First-principles data

Q: What does ωB97M-V with measured sublimation enthalpies give for the reaction Ir(CH2CHCHCH2)Cp(g) → Ir(s) + 9/2 C2H2(g) + H2(g) (remark: this method missed its lab check)?
A: The ΔH_rxn(298 K) is 8.25 eV.

Q: What does ωB97M(2) with measured sublimation enthalpies and rev-vdW-DF2's formation energy of the solid give for the reaction 3 Rh(C2H4)2Cp(g) + 4 SiH3CH3(g) → Rh3Si4(s) + 3 CpH(g) + 8 C2H4(g) + 13/2 H2(g) (remark: the same calculation in ωB97M-V missed its lab check)?
A: The ΔH_rxn(298 K) is -0.62 eV.

Q: What does ωB97M(2) with measured sublimation enthalpies and rev-vdW-DF2's formation energy of the solid give for the reaction CoH(PF3)4(g) + 3 SiH2Cl2(g) → CoSi(s) + 2 SiHCl3(g) + 4 PF3(g) + 5/2 H2(g) (remark: the same calculation in ωB97M-V missed its lab check)?
A: The ΔH_rxn(298 K) is 2.60 eV.

Q: What does ωB97M(2) with measured sublimation enthalpies give for the reaction 2 MoOF4(g) + 3/2 CH3OH(g) → Mo(s) + MoO2F2(g) + 3/2 CO(g) + 6 HF(g) (remark: the same calculation in ωB97M-V missed its lab check)?
A: The ΔH_rxn(298 K) is 2.12 eV.

Task: estimate the ωB97M(2) with measured sublimation enthalpies and rev-vdW-DF2's formation energy of the solid result for the reaction Cu(hfac)(vtms)(g) + 3/2 [AlI3]2(g) + 7/2 H2(g) → CuAl2(s) + Al(hfac)I2(g) + vtms(g) + 7 HI(g) (hfac: hexafluoroacetylacetonate, vtms: vinyltrimethylsilane, SiC5H12) (remark: the same calculation in ωB97M-V missed its lab check).
Answer: ΔH_rxn(298 K) 6.17 eV

Task: estimate the ωB97M(2) with measured sublimation enthalpies and rev-vdW-DF2's formation energy of the solid result for the reaction Co(iPr-amd)2(g) + 2 SiH3CH3(g) → CoSi2(s) + 2 CH3CCH(g) + 4 CH3CN(g) + 2 C2H4(g) + 9 H2(g) (iPr-amd: N,N'-diisopropylacetamidinate) (remark: the same calculation in ωB97M-V missed its lab check).
Answer: ΔH_rxn(298 K) 9.21 eV

Q: What does CCSD(T) with measured sublimation enthalpies give for the reaction Rh(EtCp)(CO)2(g) + 2 N2O(g) → Rh(s) + cyclo[C(CHCH3)CHCHCHCH](g) + 2 CO2(g) + 1/2 H2(g) + 2 N2(g)?
A: The ΔH_rxn(298 K) is -5.71 eV.

Task: estimate the ωB97M-V with measured sublimation enthalpies result for the reaction RuCp2(g) + 15 H2(g) → Ru(s) + 10 CH4(g) (remark: this method missed its lab check).
Answer: ΔH_rxn(298 K) -10.88 eV

Task: estimate the ωB97M-V with measured sublimation enthalpies and rev-vdW-DF2's formation energy of the solid result for the reaction Ta(CH3)3Cl2(g) + 9/4 SiH3CH3(g) → TaSi2(s) + 1/4 SiCl2(g) + 21/4 CH4(g) + 3/2 HCl(g) (remark: this method missed its lab check).
Answer: ΔH_rxn(298 K) -3.27 eV

Task: estimate the ωB97M-V with measured sublimation enthalpies and rev-vdW-DF2's formation energy of the solid result for the reaction PtF6(g) + 5/2 SiH2Cl2(g) → PtSi(s) + 3/2 SiF4(g) + 5 HCl(g) (remark: this method missed its lab check).
Answer: ΔH_rxn(298 K) -16.79 eV

Task: estimate the ωB97M-V with measured sublimation enthalpies and rev-vdW-DF2's formation energy of the solid result for the reaction Ni(dmap)2(g) + 2 SiH2I2(g) → NiSi2(s) + 2 CH3N(CH3)CH2C(CH3)O(g) + H2(g) + 4 HI(g) (dmap: 1-dimethylamino-2-propoxide) (remark: this method missed its lab check).
Answer: ΔH_rxn(298 K) 1.85 eV

Q: What does ωB97M(2) with measured sublimation enthalpies and rev-vdW-DF2's formation energy of the solid give for the reaction RhH(PF3)4(g) + AlH3(N(CH3)3)(g) → RhAl(s) + N(CH3)3(g) + 4 PF3(g) + 2 H2(g) (remark: the same calculation in ωB97M-V missed its lab check)?
A: The ΔH_rxn(298 K) is 0.16 eV.

Q: What does CCSD(T) with measured sublimation enthalpies and rev-vdW-DF2's formation energy of the solid give for the reaction 2 Ni(CO)4(g) + 1/2 Si2H6(g) → Ni2Si(s) + 8 CO(g) + 3/2 H2(g)?
A: The ΔH_rxn(298 K) is 1.72 eV.

Task: estimate the CCSD(T) with measured sublimation enthalpies and rev-vdW-DF2's formation energy of the solid result for the reaction 3 Al(CH3CH(CH2)CH3)3(g) + Ti(N(CH3)2)4(g) → Al3Ti(s) + 9 CH3C(CH2)CH3(g) + 4 CH3NCH2(g) + 13/2 H2(g).
Answer: ΔH_rxn(298 K) 10.04 eV

Q: What does ωB97M-V with measured sublimation enthalpies and rev-vdW-DF2's formation energy of the solid give for the reaction Ru(acac)2(CO)2(g) + 1/3 Si3H8(g) → RuSi(s) + 2 CH3CHO(g) + 2 C2H4(g) + 4 CO(g) + 1/3 H2(g) (acac: acetylacetonate) (remark: this method missed its lab check)?
A: The ΔH_rxn(298 K) is 2.68 eV.

Task: estimate the CCSD(T) with measured sublimation enthalpies and rev-vdW-DF2's formation energy of the solid result for the reaction MoCl5(gas) + 13/4 SiH3CH3(gas) ⟶ MoSi2(solid) + 5/4 SiCl4(gas) + 13/4 H2(gas) + 13/4 CH4(gas).
Answer: ΔH_rxn(298 K) -7.55 eV

Q: What does ωB97M-V with measured sublimation enthalpies and rev-vdW-DF2's formation energy of the solid give for the reaction 2 [Al(N(CH3)2)3]2(g) + TiCl4(g) → TiAl2(s) + 2 Al(N(CH3)2)Cl2(g) + 10 CH3NCH2(g) + 5 H2(g) (remark: this method missed its lab check)?
A: The ΔH_rxn(298 K) is 16.20 eV.

Q: What does ωB97M-V with measured sublimation enthalpies and rev-vdW-DF2's formation energy of the solid give for the reaction WCl5(g) + 9 SiH3Cl(g) → WSi2(s) + 7 SiCl2(g) + 27/2 H2(g) (remark: this method missed its lab check)?
A: The ΔH_rxn(298 K) is 4.31 eV.

Task: estimate the CCSD(T) with measured sublimation enthalpies and rev-vdW-DF2's formation energy of the solid result for the reaction 2 RuCl2(CO)3(g) + 13/3 SiH3N(CH3)2(g) → Ru2Si3(s) + 4/3 SiHCl3(g) + 13/3 CH3NCH2(g) + 6 CO(g) + 8 H2(g).
Answer: ΔH_rxn(298 K) 0.70 eV

Q: What does CCSD(T) with measured sublimation enthalpies and rev-vdW-DF2's formation energy of the solid give for the reaction Ti(N(CH3)2)3Cp(g) + 3 SiH3Cl(g) → TiSi2(s) + SiHCl3(g) + 3 CH3NCH2(g) + 5/2 C2H4(g) + 3 H2(g)?
A: The ΔH_rxn(298 K) is 3.08 eV.

Task: estimate the CCSD(T) with measured sublimation enthalpies and rev-vdW-DF2's formation energy of the solid result for the reaction 2 PtCl2(CO)2(g) + 4 Si2Cl6(g) → Pt2Si(s) + 7 SiCl4(g) + 4 CO(g).
Answer: ΔH_rxn(298 K) -5.48 eV

Task: estimate the ωB97M(2) with measured sublimation enthalpies and rev-vdW-DF2's formation energy of the solid result for the reaction CoH(PF3)4(g) + Al(CH3)3(g) → CoAl(s) + 4 PF3(g) + C2H6(g) + CH4(g) (remark: the same calculation in ωB97M-V missed its lab check).
Answer: ΔH_rxn(298 K) 1.82 eV

Q: What does CCSD(T) with measured sublimation enthalpies and rev-vdW-DF2's formation energy of the solid give for the reaction Ni(PF3)4(g) + 2 Al(CH3)2Cl(g) + 3/2 H2(g) → NiAl(s) + Al(CH3)Cl2(g) + 4 PF3(g) + 3 CH4(g)?
A: The ΔH_rxn(298 K) is -1.03 eV.

Task: estimate the CCSD(T) with measured sublimation enthalpies and rev-vdW-DF2's formation energy of the solid result for the reaction Nb(CH3O)5(g) + 2 SiH2Cl2(g) → NbSi2(s) + 5 HCHO(g) + 5/2 H2(g) + 4 HCl(g).
Answer: ΔH_rxn(298 K) 8.60 eV

Task: estimate the ωB97M-V with measured sublimation enthalpies and rev-vdW-DF2's formation energy of the solid result for the reaction IrH(PF3)4(g) + 10 Al(CH3)2Cl(g) + 13 H2(g) → IrAl(s) + 5 Al(CH3)Cl2(g) + 4 AlF3(g) + 15 CH4(g) + 4 PH3(g) (remark: this method missed its lab check).
Answer: ΔH_rxn(298 K) -16.22 eV

Task: estimate the ωB97M(2) with measured sublimation enthalpies and rev-vdW-DF2's formation energy of the solid result for the reaction 7/6 [Al(N(CH3)2)3]2(g) + TiCl4(g) → TiAl(s) + 4/3 AlCl3(g) + 7/2 HN(CH3)2(g) + 7/2 CH3NCH2(g) (remark: the same calculation in ωB97M-V missed its lab check).
Answer: ΔH_rxn(298 K) 7.60 eV

Task: estimate the ωB97M-V with measured sublimation enthalpies and rev-vdW-DF2's formation energy of the solid result for the reaction TaCp(CO)4(g) + 3/2 [Al(N(CH3)2)3]2(g) → Al3Ta(s) + CpH(g) + 9 CH3NCH2(g) + 4 CO(g) + 4 H2(g) (remark: this method missed its lab check).
Answer: ΔH_rxn(298 K) 16.74 eV

Task: estimate the ωB97M(2) with measured sublimation enthalpies and rev-vdW-DF2's formation energy of the solid result for the reaction Ru(chd)(CO)3(g) + 8 Al(CH3)3(g) → RuAl6(s) + 2 AlH(CH3)2(g) + C6H6(g) + 3 CO(g) + 20 CH3(g) (chd: 1,3-cyclohexadiene) (remark: the same calculation in ωB97M-V missed its lab check).
Answer: ΔH_rxn(298 K) 35.87 eV

Task: estimate the ωB97M-V with measured sublimation enthalpies and rev-vdW-DF2's formation energy of the solid result for the reaction Ru(C6H6)(chd)(g) + 16 Al(CH3)2Cl(g) → RuAl2(s) + 6 AlH(CH3)2(g) + 8 Al(CH3)Cl2(g) + 2 C6H6(g) + C2H2(g) + 10 CH3(g) (chd: 1,3-cyclohexadiene) (remark: this method missed its lab check).
Answer: ΔH_rxn(298 K) 21.13 eV